{"formula": "pristine (100) facet of Cu", "case": "ordered monolayer of the phosphonic acid C11H25O3P (R-PO(OH)2 → RPO3H* + ½ H2, R = undecyl), Γ = 5.26 molecules nm⁻², 2/cell", "xc": "rev-vdW-DF2", "remark": "not checked against measurements; a proton has passed between the heads, so the equation gives their average form", "SAM formation energy per molecule vs the unfunctionalized surface and gas-phase precursor (negative if exothermic) [eV]": -2.55, "monolayer formation energy per unit area from the uncoated surface and the gas (negative if favourable) [eV/nm²]": -13.4}